DFT results

Calculations on the reaction O-H* + HfCl4 → O-HfCl3* + HCl at a full inhibitor layer of 1,2,4-triazole (bound by triazole + OH* → C2H2N3* + H2O; 3.4 per nm²), less one molecule per cell, on amorphous SiO2 with 4.1×10¹⁴ OH/cm² (1.45 nm² cell) with rev-vdW-DF2//r²SCAN+rVV10 (remark: not checked against measurements; one patch of a glass that a learned potential made; the slab has a lower form) yield a transition-state energy (relative to the separated reactants) of -0.71 eV, an activation barrier (from the adsorbed state) of 0.75 eV, a shift of the transition-state energy by the inhibitor (inhibited less uninhibited surface, each at its best site) of -0.24 eV, a reaction energy (from the separated reactants to the adsorbed products) of -1.28 eV and a reaction energy (from the separated reactants to the separated products) of -0.88 eV.
Calculations on GaN (wurtzite), La content 33.3% of cation sites ((0001) film at -2% biaxial strain, one quasi-random Ga32La16N48 cell) with r²SCAN+rVV10 (remark: not checked against measurements) yield a lattice constant a of 3.363 Å and a lattice constant c of 5.623 Å.
Calculations on the Sn-Zn pair (Sn_Ga–Zn_Ga) in IGZO [P2/m] (with its cations ordered, in its lowest form at each charge) with r²SCAN (remark: not checked against measurements) yield a relaxation volume (charge 0) of 10.0 Å³, a slope of the formation energy with tensile biaxial strain in the (001) plane (charge 0) of -73 meV/% and a slope of the formation energy with tensile strain under uniaxial stress along [100] (charge 0) of -12 meV/%.
With scalar-relativistic MP2, we obtain for an isolated neutral H–B atom pair (lowest electronic state found, relative to the separate atoms) (remark: not checked against measurements) an interaction energy (0.05 Å apart) of 1125.8 eV, an interaction energy (0.07 Å apart) of 733.5 eV, an interaction energy (0.1 Å apart) of 452.9 eV, an interaction energy (0.125 Å apart) of 330.1 eV, an interaction energy (0.15 Å apart) of 252.9 eV and an interaction energy (0.2 Å apart) of 162.9 eV.
With PBE0-D3(BJ)//ωB97X-D3(BJ), we obtain for dissociative ionization of gaseous HfCl2(NH2)2 into HfCl(NH2)2 + Cl⁺ + 2 e⁻ by electron impact (remark: not checked against measurements) a thermochemical threshold energy at 0 K of 18.28 eV.
With harmonic transition-state theory on r²SCAN+rVV10//rev-vdW-DF2, we obtain for the reaction CH3CH(O)CH2NCH* → CH3CH(O)CH2NC* + H* on Ni-terminated δ-Ni2Si(100) (axes b < a < c) (remark: the same calculation in rev-vdW-DF2 missed its lab check on barriers) a log10 of the forward rate constant in s⁻¹ (200 °C) of 5.5, a log10 of the forward rate constant in s⁻¹ (300 °C) of 6.9, a log10 of the forward rate constant in s⁻¹ (400 °C) of 8.0 and a log10 of the backward rate constant in s⁻¹ (300 °C, per site at unit coverages) of 7.1.
With r²SCAN-D4//rev-vdW-DF2, we obtain for the sublimation Ga2(hmds)2(Me)2(NH2)2(s) → Ga2(hmds)2(Me)2(NH2)2(g) (molecular crystal, space group P21/c, 2 formula units per primitive cell) (remark: the same calculation in rev-vdW-DF2 missed its lab check on differences between like compounds) a static sublimation energy (no vibrations) of 142.3 kJ/mol, a sublimation enthalpy at 298 K (estimated as the static energy minus 2RT) of 137.4 kJ/mol and a D4 dispersion part of the static sublimation energy of 99.7 kJ/mol.
Calculations on a Nb atom (bonded to 5 O) of gaseous pentaethoxoniobium (Nb(OEt)5) (isolated molecule) with r²SCAN on r²SCAN+rVV10 geometries yield a Bader charge of Nb (ground state) of 2.76 e and a Bader charge of Nb (with the core hole, counting its charge) of 2.58 e.
Calculations on the removal of one surface atom as AlH3(g) on H-covered Al(111) at a coverage of 4.8 H atoms/nm², starting from the clean surface (0.83 nm² cell) with RPBE//r²SCAN+rVV10 (remark: not checked against measurements; a rebuilt layer, which a real surface needn't reach; an upper bound) yield a removal energy (at the easiest site found, with any ligands taken from the surface) of 0.88 eV.
With PBEsol, we obtain for randomly distributed Al vacancies in ScAl [Pm-3m] (6.1 per 100 lattice sites, or 12% of the Al sites) a density of states at the Fermi level of 0.60 states/(eV atom).
With ωB97X-D3(BJ), we obtain for the reactant complex of the gas-phase abstraction Ni(dmap)2 + OH → Ni(CH3N(CH3)CH2C(CH3)O)(dmap) + H2O (doublet; dmap: 1-dimethylamino-2-propoxide) an entropy at 298 K and 1 bar relative to the separated reactants of -147.7 J/(mol K), a Ni-O distance (additional bond between the two reactants) of 1.90 Å, a Ni-O Mayer bond order (additional bond between the two reactants) of 0.83, a total Hirshfeld charge on the first reactant's atoms of 0.29 e and a net spin population on the first reactant's atoms of 0.80.
With harmonic transition-state theory on r²SCAN+rVV10//rev-vdW-DF2, we obtain for the surface reaction MoOBr2_ads → MoBr2_ads + O_ads on single-crystal Mo(321) (remark: the same calculation in rev-vdW-DF2 missed its lab check on barriers; a pose with a barely broken bond is lower; further bonds break past the saddle) a log10 of the forward rate constant in s⁻¹ (200 °C) of 10.8, a log10 of the forward rate constant in s⁻¹ (300 °C) of 11.2 and a log10 of the forward rate constant in s⁻¹ (400 °C) of 11.5.
With binary-encounter-Bethe (BEB) theory on Hartree-Fock orbitals with an ωB97M-V threshold, we obtain for gaseous c-C5H10 (name: cyclopentane) a peak total electron-impact ionization cross section of 12.9 Å².
With r²SCAN-D4//ωB97X-D3(BJ), we obtain for the gas-phase dissociation SbFBr2 → SbBr2 + F (remark: not checked against measurements) a bond dissociation energy at 0 K of 4.54 eV.
Calculations on perovskite SrZrO3 with 4 Ca for Sr in 8 formula units (one quasi-random cell, stress-free) with LDA (remark: not checked against measurements; the perovskite cell's tilts and polarity may come from its cation order) yield an energy relative to 0.5 perovskite SrZrO3 + 0.5 perovskite CaZrO3 of 51.9 meV per formula unit.
Calculations on a C atom (bonded to 2 H, O and C; one of 3 alike) of gaseous triethoxyborane (B(OEt)3) (isolated molecule) with r²SCAN+rVV10 yield a bond length C-H of 1.09 Å, a bond length C-O of 1.43 Å and a bond length C-C of 1.51 Å.
With unimolecular rate theory on ωB97M-V//PBE0-D3(BJ), we obtain for gaseous Hf(N(CH3)2)4 (10 Pa in 100 Pa of N2) (remark: this method missed its lab check on main-group rates) a log10 of the total one-step unimolecular decomposition rate in s⁻¹ (100 °C) of -11.5, a log10 of the total one-step unimolecular decomposition rate in s⁻¹ (200 °C) of -6.4, a log10 of the total one-step unimolecular decomposition rate in s⁻¹ (300 °C) of -2.9, a log10 of the total one-step unimolecular decomposition rate in s⁻¹ (400 °C) of -0.2 and a temperature at which the total one-step unimolecular decomposition rate reaches 0.01 s⁻¹ of 330 °C.
With r²SCAN+rVV10//rev-vdW-DF2, we obtain for the adsorbed CHCCHCHC species on the N-terminated (10-11) facet of ε-phase TaN (remark: the same calculation in rev-vdW-DF2 missed its lab check) a formation energy (against CH4(g) and H2(g)) of 5.33 eV.
With r²SCAN+rVV10 + spin-orbit coupling, we obtain for freestanding monolayer h-BN with Ti substituted at the N site (remark: the same atoms are lower as another defect; the conduction band edge is a weakly bound state; such values missed their lab check) a transition level below conduction band (+2/+1) of 6.33 eV, a transition level below conduction band (+1/0) of 3.87 eV and a transition level below conduction band (0/-1) of 1.39 eV.
Calculations on the gas-phase reaction HfCl4(NH2Me) → HfCl4 + MeNH2 with a collision-limit estimate on CCSD(T)//PBE0-D3(BJ) (remark: not checked against measurements) yield a log10 of an upper bound on the high-pressure rate constant in s⁻¹ (200 °C) of 5.7, a log10 of an upper bound on the high-pressure rate constant in s⁻¹ (300 °C) of 7.8 and a log10 of an upper bound on the high-pressure rate constant in s⁻¹ (400 °C) of 9.2.
With scalar-relativistic r²SCAN, we obtain for an isolated neutral B–Ga atom pair (lowest electronic state found, spin-unrestricted) a net number of unpaired spins (0.35 Å apart) of 0.00, a net number of unpaired spins (0.4 Å apart) of 0.00, a net number of unpaired spins (0.45 Å apart) of 0.00, a net number of unpaired spins (0.5 Å apart) of 0.00, a net number of unpaired spins (0.6 Å apart) of 2 and a net number of unpaired spins (0.7 Å apart) of 2.
With rev-vdW-DF2, we obtain for surface-bound Al(CH3CH(CH3)O)(CH3) on Al3Ti (110), Al-terminated a net Bader charge on the adsorbate of -0.47 e, a work function change on adsorption (one adsorbate per 1.4 nm²) of -0.42 eV and a highest harmonic wavenumber of the adsorbate of 3022 cm-1.
With RPBE//r²SCAN+rVV10, we obtain for the etch step (*Si)SiCl3 + *Si-Cl → *Si-*Si + SiCl4(g) (SiCl4 leaving, with a neighbour's Cl; once the site has reacted with 2 Cl2) on Si(100)-(2×1) surface with every surface dimer terminated by one Cl per atom (1.18 nm² cell) (remark: not checked against measurements; includes the strain of a crowded layer) a reaction energy (to the separated products, at the best site found) of -3.35 eV and a reaction energy (to the adsorbed products, before desorption) of -2.37 eV.
Calculations on an isolated neutral Ga–Xe atom pair (lowest electronic state found, relative to the separate atoms) with scalar-relativistic CCSD(T) (remark: not checked against measurements) yield an interaction energy (2.2 Å apart) of 2.791 eV, an interaction energy (2.4 Å apart) of 1.464 eV, an interaction energy (2.6 Å apart) of 0.751 eV, an interaction energy (2.8 Å apart) of 0.365 eV, an interaction energy (3 Å apart) of 0.158 eV and an interaction energy (3.25 Å apart) of 0.032 eV.